a vacuum-separated ZrO2 (011) slab containing 7 cation layers and constructed from the monoclinic structure (space group P21/c) (clean slab) was studied in r²SCAN+rVV10 (remark: this method missed its lab check), where its Δd_1,2/d_bulk (cation layers counted from the higher-vacuum-level face) equals -4.8 %, its Δd_2,3/d_bulk (cation layers counted from the higher-vacuum-level face) equals 1.2 %, its Δd_3,4/d_bulk (cation layers counted from the higher-vacuum-level face) equals 0.6 %, its Δd_4,5/d_bulk (cation layers counted from the higher-vacuum-level face) equals -2.4 %, its Δd_5,6/d_bulk (cation layers counted from the higher-vacuum-level face) equals 5.8 % and its Δd_6,7/d_bulk (cation layers counted from the higher-vacuum-level face) equals -17.0 %. Within r²SCAN+rVV10, an unsupported 5-cation-layer (100) slab cleaved from ferroelectric o-Hf0.5Zr0.5O2 (Pca21) (P ∥ c, alternating Hf/Zr planes, unpassivated) (remark: this method missed its lab check) is found to have a deviation of the cation interplanar spacing d_1,2 from its bulk value (planes indexed from the surface with positive polarization charge) of 1.2 %, a deviation of the cation interplanar spacing d_2,3 from its bulk value (planes indexed from the surface with positive polarization charge) of 1.1 %, a deviation of the cation interplanar spacing d_3,4 from its bulk value (planes indexed from the surface with positive polarization charge) of 1.2 % and a deviation of the cation interplanar spacing d_4,5 from its bulk value (planes indexed from the surface with positive polarization charge) of 1.6 %.